DFT results

a-HfO₂ (6.7 OH/nm²), F atom (bonded to C; one of 3 alike) of intact adsorbed CF3COOH, surface coverage 0.84 nm⁻²; HSE06 ΔSCF on r2SCAN+rVV10 geometries (remark: not checked against measurements; one small patch, and a learned potential made the glass; at best metastable, as a reacted form is lower; a bond of the surface opens); ΔEB(F 1s) relative to C-bonded F in CF₃COOH gas -2.02 eV
bare W(110), N atom (in C8H22MoN4; bonded to 2 C and Mo, and to W of the surface; N-C 1.45 to 1.47 Å, N-Mo 2.20 Å, N-surface W 2.12 Å) of reacted Mo(NMe2)4 (split into C8H22MoN4 (on W) and 2 × H (on W)), coverage 0.88 per nm²; r2SCAN on r2SCAN+rVV10 geometries (remark: other products may be lower); Bader charge on N in the ground state -1.22 e; Bader charge on N in the core-hole state, including the charge of the hole -1.19 e; core-hole-induced increase in the adsorbate's Bader electron count (overestimates CT) 0.84